DFT results

Q: What does DD-r²SCAN give for the (V_{O}–Sc_{Hf}) defect complex in m-HfO2 (on the O site with 3 Hf neighbours at a mean 2.08 Å, net spin 0 μB at charge +1 and 1 μB at charge 0, in a metastable form at charge 0) (remark: the host also self-traps holes; such values missed their lab check)?
A: The free-to-bound emission linewidth at 0 K (hole capture in charge state 0) is 0.54 eV.

Task: estimate the DFT (r2SCAN) result for the (C_{i}–Al_{Si}) defect complex in diamond cubic Si [Fd-3m] (net spin 1 μB at charge 0 and 0 μB at charge -1, in a metastable form at charge 0) (remark: such values missed their lab check).
Answer: luminescence band width at 0 K for capture of an electron by the defect with charge 0 0.12 eV and free-to-bound emission linewidth at 0 K (hole capture in charge state -1) 0.12 eV